Crystal & System & Theory & Remark & Result \\
\hline
amorphous SiO2 with a surface OH density of 4.1 nm⁻² & etch step (*O)SiF3 + HF(g) + iPrOH(g) → *OH + CH3(CH(CH3)(OH))(g) + SiF4(g) (HF breaking the last Si-O back bond, with iPrOH as the proton's relay; once the site has reacted with 2 HF), at the Si atom initially coordinated to three F at 1.56, 1.57 and 1.57 Å and one O at 1.60 Å, breaking the 1.60 Å bond, 1.45 nm² supercell & HSE06-D3(BJ)//r2SCAN+rVV10 with a CCSD(T) cluster correction & r2SCAN+rVV10 missed its lab check on barriers; one patch of a glass that a learned potential made; one site of one small amorphous model; the products lie above the transition state; the saddle covers only part of the step; the surface is metastable, as it has a lower form & activation barrier (from the adsorbed state) 0.43 eV; transition-state energy (relative to the separated reactants) -0.79 eV; overall barrier (largest rise from any state to a later one, desorption included) 1.06 eV \\
2×2 adatom structure of clean Ge(111) & reaction H2S(g) → SH* + H* (dissociative adsorption; SH goes to the Ge adatom and H to the Ge rest atom) at an adatom and the nearest rest atom (bare Ge and bare Ge), in-plane supercell area 1.66 nm² & RPBE//r2SCAN+rVV10 & r2SCAN+rVV10 missed its lab check on barriers & activation barrier (from the adsorbed state) 0.25 eV; transition-state energy (relative to the separated reactants) 0.34 eV; reverse barrier 1.00 eV; overall barrier (largest rise from any state to a later one) 0.34 eV \\
otherwise H-saturated Si(110) & reaction SiH3Cl(g) → SiH3* + Cl* (dissociative adsorption) at two top atoms that face each other across a trough (bare Si and bare Si), in-plane supercell area 1.25 nm² & r2SCAN+rVV10 & this method missed its lab check on barriers & activation barrier (from the adsorbed state) 0.42 eV; transition-state energy (relative to the separated reactants) 0.17 eV; reverse barrier 2.51 eV; overall barrier (largest rise from any state to a later one) 0.42 eV \\